Relaxed structures from a DFT study of interstitial Li at the In core of the 30° Shockley partial in InP (F-43m)

They can include metastable forms and reference structures, such as a clean host or a free molecule. Learned potentials proposed many of the starting structures, and made any amorphous part.

The defect in the dipole's cell (In288LiP288, charge +3), relaxed in r2SCAN:
577
Lattice="22.3452 -20.4671 0.9988 21.172 20.4671 -0.9253 0 0 16.707" pbc="T T T"
P 13.008 9.785 -0.397
In 15.436 10.624 -0.277
In 29.908 10.649 -0.34
P 15.468 13.195 -0.261
P 17.896 6.388 -0.222
P 25.142 6.377 -0.181
In 20.312 7.227 -0.183
In 27.538 7.237 -0.233
P 20.286 9.783 -0.205
P 27.513 9.785 -0.248
In 22.698 10.63 -0.197
P 22.701 13.185 -0.165
In 17.897 14.036 -0.18
In 25.106 14.038 -0.197
P 22.808 2.967 -0.093
In 17.968 3.836 -0.146
In 25.202 3.826 -0.108
P 17.965 16.599 -0.097
P 25.131 16.592 -0.119
In 20.394 17.469 -0.07
In 15.862 0.443 0.042
In 22.944 0.416 0.041
P 13.525 -0.477 0.144
P 18.296 -3.828 0.21
In 20.701 -2.982 0.178
In 13.55 -3.031 0.296
In 27.971 -3.004 0.271
Li 33.014 -1.125 0.278
P 30.522 -7.237 0.407
P 32.976 -3.743 0.405
In 11.177 -6.56 0.484
In 32.945 -6.379 0.501
P 11.228 -4.047 0.495
P 8.739 -7.28 0.62
In 6.348 -3.004 0.737
In 35.489 -2.99 0.848
P 6.39 -0.442 0.868
In 4.057 0.469 0.984
P 42.926 -0.436 1.077
In 40.535 0.433 1.129
P 35.49 -0.399 1.176
P 4.407 3.002 1.241
In 6.861 3.829 1.305
P 6.921 6.387 1.424
In 35.932 3.929 1.508
P 9.975 -0.635 1.633
P 35.975 6.464 1.554
In 9.36 7.194 1.623
P 11.893 2.922 1.722
P 33.52 3.178 1.71
In 31.135 7.315 1.724
P 31.131 9.85 1.737
In 11.793 10.652 1.672
P 14.246 6.382 1.769
P 28.761 6.399 1.848
P 16.655 9.786 1.821
In 26.309 10.634 1.849
In 14.303 3.823 1.85
In 28.802 3.85 1.937
P 21.526 6.377 1.914
In 16.669 7.225 1.855
In 23.932 7.228 1.908
P 23.905 9.781 1.889
In 19.076 10.629 1.881
P 19.095 13.19 1.911
P 26.306 13.187 1.878
In 21.511 14.044 1.931
P 31.282 -0.458 2.047
P 19.186 2.976 1.964
P 26.422 2.971 1.984
In 21.594 3.824 1.986
P 21.567 16.603 2.015
In 23.981 17.47 1.994
P 24.167 -0.446 2.138
In 12.245 0.411 2.147
In 19.354 0.428 2.147
In 26.549 0.422 2.127
In 21.939 -16.616 2.238
P 16.954 -0.423 2.192
P 19.522 -17.482 2.279
P 22.003 -14.061 2.33
In 24.423 -13.213 2.34
In 21.992 -6.392 2.346
P 21.924 -3.838 2.272
In 17.104 -2.975 2.304
In 24.331 -2.998 2.288
In 17.212 -13.172 2.392
P 24.441 -10.654 2.374
P 17.204 -10.626 2.424
In 19.614 -9.785 2.376
In 26.862 -9.819 2.424
P 26.849 -7.257 2.395
P 19.582 -7.233 2.36
In 14.754 -6.394 2.448
P 29.214 -3.857 2.383
P 14.711 -3.84 2.411
In 29.267 -6.424 2.48
In 9.962 -3.099 2.477
In 31.62 -3.009 2.468
In 33.49 0.773 2.487
P 31.726 -10.693 2.57
In 12.376 -9.8 2.568
P 12.358 -7.257 2.61
P 34.164 -7.226 2.616
In 7.533 -6.432 2.717
In 36.605 -6.427 2.822
P 7.559 -3.882 2.775
In 7.821 0.429 2.801
P 36.677 -3.857 2.927
In 39.126 -3.011 3.001
P 2.964 -0.438 3.088
In 0.579 0.438 3.135
P 39.319 -0.453 3.191
In 36.935 0.394 3.282
P 8.134 2.928 3.377
P 37.089 2.966 3.546
In 10.593 3.72 3.749
P 10.584 6.305 3.733
In 34.779 7.297 3.662
In 32.373 4.03 3.841
P 32.348 6.543 3.811
In 13 7.203 3.839
P 13.007 9.781 3.778
In 29.922 10.673 3.839
In 27.549 7.249 3.939
P 27.525 9.799 3.928
In 15.434 10.62 3.901
P 15.463 13.188 3.92
P 15.528 2.971 3.976
P 30.048 2.976 3.995
In 17.953 3.818 4.036
P 17.889 6.376 3.957
P 25.152 6.382 3.995
In 20.306 7.224 3.995
P 20.287 9.782 3.972
In 22.7 10.636 3.979
P 22.715 13.195 4.011
In 17.889 14.032 4
In 25.125 14.055 3.979
P 22.818 2.971 4.084
In 25.212 3.83 4.067
P 17.953 16.594 4.092
P 25.188 16.616 4.056
In 20.377 17.462 4.113
P 27.751 -0.457 4.234
P 20.589 -0.435 4.226
In 15.665 0.427 4.243
In 22.978 0.422 4.223
In 30.122 0.411 4.206
P 23.128 -17.475 4.322
In 25.553 -16.613 4.334
In 18.322 -16.617 4.376
P 25.627 -14.057 4.432
In 20.803 -13.203 4.424
P 23.205 -7.244 4.441
P 25.559 -3.851 4.393
P 18.32 -3.835 4.386
In 20.719 -2.986 4.357
In 27.968 -3.006 4.449
P 13.225 -0.431 4.372
P 18.389 -14.06 4.464
In 28.053 -13.217 4.503
P 28.088 -10.653 4.523
P 20.812 -10.646 4.461
In 16.008 -9.783 4.524
In 23.228 -9.802 4.459
P 15.977 -7.237 4.519
In 18.38 -6.386 4.452
In 25.622 -6.41 4.473
In 13.477 -2.98 4.477
P 13.606 -10.637 4.621
In 30.515 -9.817 4.639
P 30.529 -7.237 4.581
P 32.989 -3.749 4.576
In 11.114 -6.347 4.671
In 32.945 -6.347 4.678
P 11.058 -3.759 4.688
P 8.733 -7.247 4.798
In 6.434 -2.997 4.905
In 35.455 -2.988 5.009
P 6.728 -0.438 4.994
In 4.284 0.428 5.129
P 42.875 -0.444 5.264
In 40.497 0.435 5.317
In 33.599 0.677 5.268
P 35.837 -0.475 5.432
P 4.442 2.981 5.407
In 6.883 3.812 5.462
P 6.931 6.375 5.586
In 35.969 3.927 5.656
P 35.988 6.463 5.731
In 9.363 7.194 5.791
In 11.794 10.653 5.847
P 11.841 2.886 5.929
P 33.578 3.139 5.895
P 14.231 6.357 5.95
In 31.132 7.324 5.914
P 31.129 9.857 5.921
In 14.273 3.792 6.038
P 28.762 6.395 6.021
In 16.657 7.212 6.031
P 16.65 9.775 5.998
In 26.307 10.629 6.023
P 19.191 2.977 6.137
In 28.812 3.843 6.061
P 21.527 6.378 6.088
In 23.933 7.227 6.08
P 23.902 9.78 6.065
In 19.072 10.624 6.056
P 19.095 13.186 6.086
P 26.299 13.18 6.059
In 21.512 14.044 6.103
P 26.429 2.97 6.159
In 21.598 3.825 6.159
P 21.573 16.604 6.185
In 23.985 17.48 6.154
P 16.974 -0.432 6.291
P 24.178 -0.443 6.332
P 31.487 -0.386 6.276
In 19.366 0.428 6.285
In 26.564 0.422 6.317
P 19.515 -17.478 6.449
In 21.931 -16.611 6.414
P 22.002 -14.055 6.506
In 24.419 -13.2 6.517
P 24.445 -10.642 6.55
P 19.584 -7.229 6.545
In 21.995 -6.39 6.527
P 14.711 -3.849 6.536
P 21.929 -3.835 6.459
P 29.257 -3.827 6.548
In 17.103 -2.983 6.46
In 24.336 -2.995 6.469
In 17.222 -13.169 6.565
P 17.208 -10.622 6.608
In 19.619 -9.782 6.556
In 26.867 -9.806 6.602
P 26.863 -7.241 6.571
In 14.76 -6.4 6.605
In 29.284 -6.398 6.648
In 31.669 -2.934 6.595
In 12.104 0.403 6.567
P 31.727 -10.695 6.743
In 12.376 -9.804 6.7
P 12.361 -7.263 6.698
P 34.164 -7.232 6.786
In 7.526 -6.445 6.908
In 9.927 -3.098 6.918
In 36.602 -6.432 7.005
P 7.527 -3.9 6.997
P 36.666 -3.866 7.093
In 39.109 -3.01 7.187
P 2.99 -0.425 7.183
In 7.677 0.447 7.227
In 0.596 0.438 7.264
P 39.36 -0.457 7.425
In 37.014 0.471 7.491
P 8.089 2.965 7.579
P 9.93 -0.625 7.742
P 37.126 3.014 7.725
In 34.775 7.318 7.824
In 10.56 3.738 7.946
P 10.575 6.318 7.912
In 32.354 3.966 7.959
P 32.363 6.495 7.979
In 12.996 7.204 8.016
P 13.008 9.78 7.952
In 29.905 10.654 8.021
P 15.555 2.977 8.149
P 17.894 6.389 8.132
In 27.541 7.233 8.111
P 20.285 9.784 8.148
P 27.513 9.783 8.105
In 15.436 10.619 8.08
P 15.468 13.187 8.099
P 30.018 3.011 8.172
In 17.966 3.837 8.206
In 25.208 3.826 8.236
P 25.143 6.377 8.172
In 20.31 7.229 8.169
In 22.696 10.631 8.155
P 22.7 13.187 8.188
In 17.895 14.034 8.178
In 25.106 14.039 8.156
P 25.13 16.593 8.235
In 30.187 0.472 8.31
P 22.813 2.968 8.26
P 17.965 16.597 8.268
In 20.394 17.468 8.29
P 20.552 -0.427 8.408
P 27.822 -0.442 8.406
In 15.859 0.444 8.395
In 22.955 0.418 8.403
P 23.134 -17.474 8.489
In 25.562 -16.616 8.494
In 20.703 -2.979 8.533
P 13.522 -0.477 8.497
In 18.363 -16.598 8.559
P 25.63 -14.059 8.598
P 18.403 -14.046 8.642
In 20.815 -13.194 8.604
P 20.823 -10.639 8.639
In 23.237 -9.794 8.638
P 23.218 -7.237 8.618
In 18.367 -6.38 8.63
In 25.633 -6.399 8.646
P 18.298 -3.825 8.564
P 25.581 -3.839 8.568
In 13.55 -3.03 8.649
In 27.995 -2.998 8.606
In 28.06 -13.229 8.67
P 28.089 -10.661 8.696
In 15.993 -9.775 8.7
P 15.959 -7.225 8.7
P 32.972 -3.762 8.734
P 13.579 -10.606 8.796
In 30.514 -9.822 8.812
P 30.525 -7.24 8.754
In 11.177 -6.559 8.839
In 32.943 -6.361 8.846
P 11.227 -4.046 8.849
P 8.738 -7.277 8.977
In 6.347 -3.003 9.091
In 35.422 -3.022 9.161
P 6.388 -0.441 9.223
In 4.054 0.469 9.341
P 42.951 -0.44 9.449
P 35.723 -0.454 9.522
In 40.569 0.436 9.51
P 4.404 3.003 9.595
In 6.859 3.829 9.658
In 35.999 3.947 9.824
P 6.92 6.386 9.777
In 33.567 0.687 9.945
P 35.983 6.474 9.896
P 9.973 -0.634 9.985
In 9.359 7.192 9.976
In 11.795 10.645 10.022
P 11.892 2.922 10.075
P 33.576 3.166 10.059
P 14.244 6.382 10.123
In 31.14 7.308 10.074
P 31.133 9.844 10.095
In 14.302 3.824 10.204
In 28.791 3.859 10.247
P 28.761 6.405 10.2
In 16.668 7.224 10.21
P 16.655 9.784 10.179
P 23.903 9.783 10.241
In 19.076 10.628 10.236
In 26.307 10.635 10.198
P 26.305 13.187 10.23
P 19.183 2.977 10.316
P 26.421 2.97 10.334
In 21.59 3.826 10.334
P 21.523 6.379 10.265
In 23.929 7.23 10.257
P 19.095 13.188 10.267
In 21.512 14.042 10.286
In 23.982 17.469 10.35
P 21.569 16.601 10.373
P 16.95 -0.424 10.545
P 24.202 -0.439 10.494
P 31.409 -0.431 10.482
In 12.243 0.412 10.5
In 19.349 0.429 10.497
In 26.594 0.424 10.475
P 19.536 -17.476 10.635
In 21.951 -16.611 10.594
P 21.933 -3.832 10.625
In 24.341 -2.992 10.636
P 22.009 -14.056 10.684
In 17.226 -13.166 10.738
In 24.428 -13.207 10.693
P 24.447 -10.647 10.728
In 19.619 -9.78 10.727
P 19.587 -7.228 10.713
P 26.861 -7.244 10.747
In 21.998 -6.387 10.698
P 29.25 -3.834 10.726
In 17.103 -2.975 10.657
P 17.208 -10.621 10.776
In 26.868 -9.81 10.775
In 14.754 -6.395 10.801
In 29.281 -6.408 10.822
P 14.71 -3.841 10.764
In 9.962 -3.098 10.831
In 31.675 -3 10.774
P 31.726 -10.695 10.921
In 12.377 -9.803 10.919
P 12.358 -7.259 10.963
P 34.166 -7.239 10.957
In 7.532 -6.428 11.072
P 7.559 -3.88 11.129
In 36.599 -6.425 11.175
In 7.821 0.43 11.154
P 36.652 -3.848 11.258
In 39.103 -3.014 11.353
P 2.969 -0.439 11.451
In 0.586 0.438 11.507
P 39.309 -0.45 11.566
In 36.964 0.485 11.628
P 8.134 2.929 11.731
P 37.112 3.022 11.903
In 34.786 7.288 12.009
In 10.593 3.72 12.103
P 10.584 6.306 12.087
P 13.006 9.782 12.134
In 32.321 3.979 12.151
P 32.362 6.497 12.151
In 13.001 7.204 12.194
In 29.921 10.673 12.19
P 15.527 2.971 12.329
P 17.888 6.375 12.311
P 25.146 6.386 12.345
In 20.305 7.223 12.348
In 27.54 7.255 12.286
P 20.287 9.781 12.326
P 27.523 9.803 12.279
In 15.433 10.624 12.256
In 22.7 10.634 12.333
P 15.46 13.195 12.274
In 25.126 14.054 12.332
P 22.811 2.972 12.431
P 29.998 3.009 12.356
In 17.952 3.818 12.389
In 25.2 3.836 12.409
P 22.716 13.193 12.365
In 17.889 14.034 12.354
P 17.947 16.599 12.441
P 25.191 16.615 12.411
In 30.155 0.478 12.54
In 20.374 17.463 12.466
P 27.805 -0.451 12.597
P 20.586 -0.436 12.572
In 15.662 0.427 12.596
In 22.973 0.423 12.56
P 23.13 -17.473 12.682
In 18.362 -16.596 12.734
In 25.555 -16.613 12.691
P 18.32 -3.836 12.738
P 25.568 -3.843 12.744
In 20.719 -2.987 12.708
P 13.223 -0.432 12.725
P 25.627 -14.057 12.787
P 18.396 -14.044 12.82
In 20.812 -13.194 12.778
P 20.816 -10.638 12.815
In 23.233 -9.796 12.812
P 23.211 -7.237 12.794
In 18.379 -6.388 12.804
In 25.628 -6.405 12.823
In 13.476 -2.981 12.83
In 27.98 -3.009 12.781
In 28.053 -13.219 12.856
P 28.085 -10.654 12.876
In 16.006 -9.787 12.876
P 15.976 -7.24 12.872
P 30.522 -7.242 12.932
P 32.979 -3.786 12.911
P 13.603 -10.646 12.973
In 30.513 -9.823 12.989
In 32.946 -6.386 13.019
In 11.114 -6.348 13.024
P 11.058 -3.761 13.042
P 8.733 -7.247 13.151
In 6.435 -2.996 13.259
In 35.423 -3.012 13.341
P 6.734 -0.437 13.349
In 4.291 0.428 13.486
P 42.857 -0.442 13.627
P 35.699 -0.44 13.69
In 40.477 0.441 13.69
P 4.445 2.982 13.762
In 6.885 3.813 13.816
P 6.932 6.377 13.94
In 35.995 3.943 14.025
P 35.979 6.472 14.093
In 9.364 7.195 14.145
In 33.558 0.727 14.157
P 33.558 3.194 14.239
In 11.795 10.651 14.204
P 11.842 2.887 14.283
P 14.231 6.359 14.305
In 31.135 7.309 14.253
P 31.131 9.844 14.264
In 14.274 3.793 14.393
In 28.767 3.874 14.435
P 21.526 6.377 14.442
P 28.752 6.415 14.371
In 16.658 7.213 14.386
In 23.931 7.227 14.435
P 16.651 9.777 14.351
P 23.902 9.779 14.418
In 19.073 10.624 14.41
In 26.306 10.629 14.377
P 19.096 13.186 14.437
P 26.299 13.179 14.413
P 19.191 2.976 14.49
P 26.402 2.972 14.505
In 21.596 3.824 14.512
In 21.513 14.043 14.456
P 21.574 16.603 14.536
In 23.987 17.479 14.506
P 16.971 -0.434 14.642
In 19.364 0.427 14.633
In 26.536 0.425 14.646
P 31.43 -0.458 14.708
P 24.159 -0.447 14.669
P 19.513 -17.476 14.817
In 21.933 -16.61 14.775
P 21.926 -3.838 14.81
In 17.102 -2.984 14.813
In 24.333 -2.997 14.818
P 21.999 -14.055 14.862
In 17.222 -13.167 14.924
In 24.417 -13.202 14.872
P 24.441 -10.645 14.904
In 19.617 -9.783 14.91
P 19.582 -7.231 14.898
P 26.853 -7.249 14.926
In 21.993 -6.393 14.879
P 14.711 -3.852 14.889
P 29.215 -3.85 14.908
In 31.634 -3.068 14.923
In 12.106 0.403 14.921
P 17.204 -10.622 14.963
In 26.863 -9.813 14.956
In 14.759 -6.403 14.958
In 29.273 -6.424 15.002
P 31.728 -10.692 15.097
In 12.376 -9.81 15.053
P 12.36 -7.268 15.05
P 34.164 -7.227 15.142
In 7.527 -6.444 15.261
In 9.928 -3.098 15.271
In 36.601 -6.417 15.356
P 7.529 -3.9 15.35
P 36.651 -3.839 15.438
In 39.104 -3.007 15.534
P 2.991 -0.426 15.535
In 0.597 0.438 15.616
In 7.682 0.448 15.582
P 39.254 -0.444 15.764
In 36.884 0.467 15.884
P 8.091 2.966 15.933
P 9.932 -0.626 16.096
P 37.089 3.01 16.104
In 34.766 7.314 16.198
In 10.562 3.74 16.3
P 10.576 6.32 16.266
P 32.35 6.495 16.326
In 32.313 3.967 16.366
In 12.997 7.207 16.371
P 15.557 2.976 16.503
P 29.975 3.019 16.517
P 27.734 -0.458 16.743
In 30.063 0.492 16.705
P 23.136 -17.476 16.846
In 25.564 -16.615 16.849
P 20.543 -0.431 16.757
In 18.337 -16.606 16.921
P 25.563 -3.85 16.922
P 18.391 -14.053 17
P 25.63 -14.059 16.952
In 20.805 -13.2 16.959
In 28.061 -13.23 17.024
P 20.816 -10.645 16.993
In 23.23 -9.802 16.992
P 23.209 -7.244 16.972
In 18.365 -6.382 16.984
In 25.623 -6.409 17.004
P 28.089 -10.661 17.051
In 15.99 -9.778 17.057
P 15.956 -7.227 17.054
P 13.575 -10.609 17.152
In 30.515 -9.824 17.168
